Formula & Space group & Theory & Elastic constant C13 [GPa] & Elastic constant C33 [GPa] & Elastic constant C44 [GPa] \\
\hline
TaTiC2 & P4/mmm, tetragonal & DFT-PBE & 110.3 & 666.8 & 191.3 \\